First-principles data

With vdW-DF3-opt1, we obtain for C4K3N4Na [Fmm2, #42] (remark: doubtful: the cell and its end members may not have kept one structure) an energy of mixing from NaCN and KCN in the Pmmn structure of 8.065 meV/atom.